First-principles data

PET-MAD-S 1.6+D3(BJ) (machine-learned potential) predicts that elpasolite K2NaYF6 has a bulk elastic modulus of 43 GPa.
DFT-PBEsol gives Cd2HgTe3 [I-4m2] a bulk elastic modulus of 42 GPa.